tetragonal Co3FeSc4 (P4/mmm)
functional: rMS-RPBEl
formation energy per atom: -0.24 eV per atom